DFT results

Crystal & Space group & Theory & Lowest Γ-point phonon frequency excluding acoustic modes (imaginary reported as negative) [cm-1] & Mean high-frequency relative permittivity & Direction-averaged n(0) \\
\hline
O$_{3}$Sr & Aea2 & r²SCAN & 63.07 & 2.857 & 1.690 \\